Simulation summary

r2SCAN gives TiSiO4 [P2] a calculated minimum direct band gap of 4.171 eV.
r2SCAN predicts that hexagonal La₃AgGeS₇ [P6₃, no. 173] has a calculated minimum direct band gap of 2.452 eV. In experiments on it, the band gap is 2.5 eV (hexagonal).